Formula  System  Theory  Remark  Cross section at the 1st of 2 maxima in the O K-edge NEXAFS spectrum [Mb]  O K-edge absorption cross section at the 2nd of 2 peaks [Mb]
amorphous multicomponent oxide with In, Ga and Zn cations in a mole ratio of 10:1:1  O atom (neighbours In at 2.17 Å (which has 6 O), In at 2.23 Å (5 O), In at 2.23 Å (5 O), In at 2.27 Å (6 O)), pristine, quenched model 4, 1 eV broadening, energies calibrated against the measured ZnO peak  LAK with a full core hole on r2SCAN geometries  not checked against measurements; a learned potential made the glass  0.79  0.77